Simulation summary

orthorhombic Na4Ag2SbBi [Amm2], neutral Ag vacancy defect, 32-atom cell, μ_i = μ_i(pure element) by PBEsol => energy of formation 0.79 eV
trigonal ordered Ga0.5Al2.5N2P [P3m1], neutral interstitial Ga, 36-atom cell, μ_i = μ_i(pure element) by r²SCAN+rVV10 => energy of formation 4.12 eV
SnSi6C [P1], neutral Si-on-C antisite, 32-atom cell, from the pure elements by PBEsol+D3(BJ) (remark: doubtful: it includes the strain energy of another functional's geometry) => energy of formation -1.09 eV
Sc3IrO6 [R-3], neutral Ir vacancy (site 1 of 2), 40-atom cell, from the pure elements by r2SCAN (remark: doubtful: two programs disagree under PBEsol) => energy of formation 1.99 eV
trigonal RuTlTeO6 [P312], neutral Li interstitial defect, 27-atom cell, μ_i = μ_i(pure element) by r2SCAN (remark: doubtful: it includes the strain energy of another functional's geometry) => energy of formation -2.87 eV
cubic Hf4Ru7Si6 [Im-3m], neutral Ru vacancy defect (6-fold site), 34-atom cell, μ_i = μ_i(pure element) by optB86b-vdW (remark: doubtful: it includes the strain energy of another functional's geometry) => energy of formation 4.30 eV
Pt7Cu5 [Pmm2], neutral Cu vacancy (next to 6 Cu and 6 Pt), 36-atom cell, Cu-rich by LDA (remark: doubtful: it includes the strain energy of another functional's geometry) => energy of formation 1.66 eV
CsLiTeCl6 [P312], neutral Cl vacancy, 27-atom cell, from the pure elements by HSE06 (remark: doubtful: it includes the strain energy of another functional's geometry) => energy of formation 1.64 eV
trigonal ordered InP0.5As0.5 [P3m1], neutral As vacancy defect (site 3 of 4), 48-atom cell, μ_i = μ_i(pure element) by r²SCAN+D3(BJ)-ATM (remark: doubtful) => energy of formation 2.89 eV
Sc2ZrGa9 [P4/mmm], neutral B interstitial, 48-atom cell, from the pure elements by PET-OMat-S (machine-learned potential) => energy of formation 1.81 eV
rhombohedral YInSe2 [R3m], neutral In antisite on the Se site (3-fold site), 28-atom cell, μ_i = μ_i(pure element) by r2SCAN (remark: doubtful: a label or description may not fit the structure that was computed) => energy of formation 3.88 eV
tetragonal ZrPt2Si2 [P4/nmm], neutral Zr antisite on the Pt site (5-fold site), 40-atom cell, μ_i = μ_i(pure element) by r2SCAN => energy of formation 3.55 eV
orthorhombic Au7AgIn6Sn2 [Pmm2], neutral Au antisite on the In site (site 4 of 4), 32-atom cell, μ_i = μ_i(pure element) by PET-OMat-S (machine-learned potential) => energy of formation 0.68 eV
monoclinic Ge2TeS2 [Cc], neutral S antisite on the Te site, 30-atom cell, μ_i = μ_i(pure element) by vdW-DF-C09 (remark: doubtful: it includes the strain energy of another functional's geometry) => energy of formation -0.74 eV
orthorhombic InGa3Al2P6 [C222], neutral Al antisite on the Ga site (site 1 of 2), 24-atom cell, μ_i = μ_i(pure element) by HSE06 (remark: doubtful: it includes the strain energy of another functional's geometry) => energy of formation -0.47 eV
monoclinic ZrTi2MoN2 [P2/m], neutral H interstitial defect, 24-atom cell, μ_i = μ_i(pure element) by HSE06 (remark: doubtful: it includes the strain energy of another functional's geometry) => energy of formation -0.45 eV